We ran r2SCAN meta-GGA on fcc Rh symmetric tilt Σ5 (310)/[001] GB with P solute (substituting on the most open Rh site, one solute atom per 0.91 nm²) (remark: this method missed its lab check) and found that its dopant or impurity segregation energy, bulk Rh substitutional site as zero (negative if trapped) is -0.27 eV.